Simulation summary

formula & space group & case & method & density of states N(E) averaged over approximately EF ± 0.4 eV [states/eV per atom] \\
\hline
Cu4SnN4 & P-43m & S substituting for N, 1 in 16 & DFT-LDA & 0.686 \\
TaW2N3 & P-6m2 & - & TPSS & 0.462 \\